{"compound": "La₂NiMnO₆ (lanthanum nickel manganite)", "space_group": "I4/m", "method": "r2SCAN+U", "ρ [g/cc]": 6.98, "decomposition energy (negative if stable) [meV atom⁻¹]": 5}
{"compound": "Nb₂Be₂Al", "space_group": "Fdd2", "method": "r²SCAN", "ρ [g/cc]": 5.68, "decomposition energy (negative if stable) [meV atom⁻¹]": 30, "E_coh [eV atom⁻¹]": 5.11, "electronic density of states at the Fermi level N(EF) [per eV per atom]": 0.41}
{"compound": "perovskite calcium stannate", "method": "r²SCAN", "ρ [g/cc]": 5.55, "decomposition energy (negative if stable) [meV atom⁻¹]": -24, "E_coh [eV atom⁻¹]": 5.27, "measured": "density = 5.572 g/cm³ (perovskite type, X-ray cell volume)"}
{"compound": "AgSbS₂ (silver antimony sulfide)", "space_group": "Fdd2", "method": "r2SCAN+rVV10", "ρ [g/cc]": 5.65, "decomposition energy (negative if stable) [meV atom⁻¹]": 24, "E_coh [eV atom⁻¹]": 3.27, "measured": "AgSbS2 (phase not stated): density = 5.2 g/cm³"}
{"compound": "KPd₃HgSe₂", "space_group": "R3̄m", "method": "r²SCAN", "ρ [g/cc]": 6.93, "decomposition energy (negative if stable) [meV atom⁻¹]": 41, "E_coh [eV atom⁻¹]": 3.22, "electronic density of states at the Fermi level N(EF) [per eV per atom]": 0.32}
{"compound": "LuCdIn₂", "space_group": "P4/mmm", "method": "r²SCAN", "ρ [g/cc]": 9.33, "decomposition energy (negative if stable) [meV atom⁻¹]": -12, "E_coh [eV atom⁻¹]": 2.95, "electronic density of states at the Fermi level N(EF) [per eV per atom]": 0.29}
{"compound": "NbCr2Al", "space_group": "P42/mmc", "method": "GGA-PBEsol", "ρ [g/cc]": 6.81, "electronic density of states at the Fermi level N(EF) [per eV per atom]": 0.62}
{"compound": "Rb₂ZrBr₂Cl₄", "space_group": "I4/m", "method": "r2SCAN+rVV10", "ρ [g/cc]": 3.46, "decomposition energy (negative if stable) [meV atom⁻¹]": 2, "E_coh [eV atom⁻¹]": 3.94}